PdCd$_{3}$ in Pm$\bar{3}$m, Cu on the Pd site (CuPd), substitution level 1/8 by MACE-MPA-0 (machine-learned potential) → substitution energy E$_{sub}$ 1.2 eV
wurtzite AlN in P63mc, Si substituting for N, 1 in 18 by PBE → substitution energy E$_{sub}$ 8.2 eV
CuZnS2 in P3m1, Au substituting for Cu, under +2% of biaxial strain in the (0001) plane, 1 in 9 by r²SCAN+SOC (remark: doubtful: it includes the strain energy of another functional's geometry) → substitution energy E$_{sub}$ 0.8 eV
GeBi$_{2}$Te$_{4}$ in R$\bar{3}$m, Br on the Te site (BrTe) (6-fold site), substitution level 1/16 by optB88-vdW (remark: doubtful: it includes the strain energy of another functional's geometry) → substitution energy E$_{sub}$ -0.6 eV
Zr$_{2}$CS MAX phase in P6$_{3}$/mmc, P on the C site (PC), substitution level 1/8 by PBEsol → substitution energy E$_{sub}$ 0.3 eV
Ge$_{3}$Si$_{3}$N$_{8}$ in P$\bar{6}$, Sb on the Si site (SbSi), substitution level 1/6 by PBEsol → substitution energy E$_{sub}$ 6.3 eV
Mg$_{3}$Al$_{2}$O$_{6}$ in R3m, Sb on the Mg site (SbMg) (site 2 of 3), substitution level 1/12 by PBE (remark: doubtful: it includes the strain energy of another functional's geometry) → substitution energy E$_{sub}$ 6.6 eV
TiMoCN in P3m1, vanadium on the Mo site, substitution level 1/9 by r2SCAN (remark: doubtful: the cells may differ in a second way, such as a distortion that only some of them made, so their differences needn't come from the stated change) → substitution energy E$_{sub}$ -1.1 eV
epsilon-AuSn$_{2}$, Sb on the Sn site (SbSn) (site 1 of 2), substitution level 1/16 by r2SCAN (remark: doubtful: it includes the strain energy of another functional's geometry) → substitution energy E$_{sub}$ 0.1 eV
CdTe in I$\bar{4}$m2, Ag on the Cd site (AgCd), +0.75% (001) epitaxial strain, dopant fraction 1/16 by MACE-MPA-0+D3(BJ) (machine-learned potential) (remark: doubtful) → substitution energy E$_{sub}$ 0.6 eV
MgZn$_{2}$O$_{3}$ in P3m1, Y on the Mg site (YMg), +0.75% equibiaxial strain in (0001) ∥ cubic {111}, replacing 1 in every 4 by PBE → substitution energy E$_{sub}$ -0.5 eV
RhCo in R$\bar{3}$m, Cu on the Co site (CuCo), substitution level 1/16 by PET-OMat-S (machine-learned potential) → substitution energy E$_{sub}$ 0.1 eV